{"compound": "PdIn2", "space_group": "Fm-3m, No. 225", "method": "HSE06", "V/N [Å³ per atom]": 22}
{"compound": "Cu4Zn2SiGeSe5S3", "space_group": "P1, No. 1", "method": "PET-OMat-S (machine-learned potential)", "B_0 [GPa]": 65}
{"compound": "SrMgAg2In2", "space_group": "C2/m", "method": "HSE06", "calculated band gap E_g [eV]": 0.0}
{"compound": "K2RbSc3Te6", "space_group": "Cm", "method": "AK13", "remark": "doubtful", "hole effective mass (harmonic mean over directions) [m_e]": 0.487}